Q: What does DD-PBE0 on HSE06 geometries give for the Hf vacancy ($\mathrm{V_{Hf}}$) in HfZrO$_4$ (space group #7) (polar orthorhombic phase, Hf and Zr in alternate (001) planes, charge -1, spin 1/2, about C1 symmetry, nucleus: Zr with 7 O at 2.07 to 2.42 Å, 3.26 Å from the atom with the most spin) (remark: the state is in doubt; the isotropic part is numerically unsure by about 3 MHz; the isotropic part lacks core polarization)?
A: The isotropic hyperfine parameter a for zirconium-91 is 3.13 MHz.

Task: estimate the r2SCAN on HSE06 geometries result for a vacancy–C defect pair ($\mathrm{V_{O}}$–$\mathrm{C_{O}}$) in monoclinic ZrO$_2$ (charge -1, spin 1/2, on the O site with 4 Zr at a mean 2.21 Å and the O site with 3 Zr at a mean 2.09 Å, about C1 symmetry, nucleus: Zr with 5 O at 2.07 to 2.32 Å and 1 C at 2.10 Å, 3.47 Å from the atom with the most spin) (remark: hardly checked against measurements for such a metal; much of the isotropic part may be the PAW potential's error; the isotropic part is numerically unsure by about 3 MHz; the orbital term is left out, and may be large; the isotropic part lacks core polarization; in a test radical the isotropic part was over 25% off the all-electron value).
Answer: isotropic hyperfine parameter a for zirconium-91 -6.87 MHz